When TiAl(101) [P4/mmm]/BaTe(100) [Fm-3m] is calculated with r2SCAN+rVV10, the shortest distance across is 2.89 Å and the interface dipole is 1.45 eV. When Mg(0001) [P63/mmc]/InSe(0001) [P63/mmc] is calculated with r2SCAN+rVV10, the shortest distance across is 2.86 Å and the interface dipole is -0.419 eV. We ran r2SCAN+rVV10 on Mo2N(001) [I41/amd]/HgCdTe2(001) [P-4m2] [zincblende (100)] and found that its shortest distance across is 2.81 Å and its interface dipole is -0.476 eV. When Ta3Al2C(110) [P4132]/BN(110) [F-43m] is calculated with r2SCAN+rVV10, the shortest distance across is 1.87 Å and the interface dipole is -0.888 eV. We ran r2SCAN+rVV10 on BiPO4(10-10) [P3121]/Ca3PN(110) [Pm-3m] and found that its shortest distance across is 2.19 Å. We ran r2SCAN+rVV10 on Ta2C(0001) [P-3m1]/La2SiO5(010) [P21/c] and found that its shortest distance across is 2.09 Å and its interface dipole is 2.39 eV. When NiAl(110) [Pm-3m]/Ag5SbS4(010) [Cmc21] is calculated with r2SCAN+rVV10, the shortest distance across is 2.25 Å and the interface dipole is -0.825 eV. We ran r2SCAN+rVV10 on BaCO3(101) [Pnma]/LaAlO3(01-12) [R-3c], lattice match 3 and found that its shortest distance across is 2.51 Å. When NbGe2(0001) [P6222]/Mg4Ta2O9(0001) [P-3c1] is calculated with r2SCAN+rVV10, the shortest distance across is 2.23 Å and the interface dipole is 1.96 eV. When Al(100) [Fm-3m]/BaMgF4(010) [Cmc21] is calculated with r2SCAN+rVV10, the shortest distance across is 2.07 Å and the interface dipole is 1.33 eV. We ran r2SCAN+rVV10 on AuZn(100) [Pm-3m]/BaS(100) [Fm-3m] and found that its shortest distance across is 2.62 Å and its interface dipole is 2.24 eV. We ran r2SCAN+rVV10 on Co2FeAl(100) [Fm-3m]/SmSF(001) [P4/nmm] and found that its shortest distance across is 2.26 Å. When C2/c Lu2SiO5(20-1) on Imm2 SrSi6N8(110), fit 2 is calculated with r2SCAN+rVV10, the shortest distance across is 1.68 Å. When HfSi(110) [Pnma]/BiAlO3(11-20) [R3c] is calculated with r2SCAN+rVV10, the shortest distance across is 1.74 Å. We ran r2SCAN+rVV10 on V(100) [Im-3m]/Ba2ZrO4(001) [I4/mmm] and found that its shortest distance across is 1.97 Å and its interface dipole is 3.41 eV. We ran r2SCAN+rVV10 on ScB2(10-11) [P6/mmm]/CaCd2As2(0001) [P-3m1] and found that its shortest distance across is 2.36 Å and its interface dipole is 0.133 eV.